DFT results

## Si DB with Si_2O backbonding near the HfSiO₄/Si(001) interface, 0.6 Å into the Si from interface 2, the lower (001) face of Si against HfSiO4, total charge 0, reaction: Si-H → bare Si + H on a nearby anion
RPBE results
remark: one path at one site in one model; the same calculation in HSE06 missed its lab check
forward activation energy: 2.27 eV
reverse activation energy: 0.49 eV
energy of the final state relative to the initial state: 1.77 eV

## regular C-O bond adjacent to the SiO₂/4H-SiC(11̄00) interface, 0.4 Å into the amorphous SiO2 from interface 1, total charge 0, reaction: C-O + H2O → C-OH + H-O
r2SCAN results
remark: one path at one site in one model; may include a change elsewhere in the stack; the reactants have a lower arrangement; not checked against measurements
forward activation energy: 1.83 eV